| Crystal | Case | Theory | Nearest nonbonded approach of adsorbate O to surface Al [Å] |
|---|---|---|---|
| acetone adsorbed on fluorinated α-Al2O3(0001), with 15.3 bridging F per nm² | coverage 0.73 per nm², intact | r2SCAN+rVV10 | 3.27 |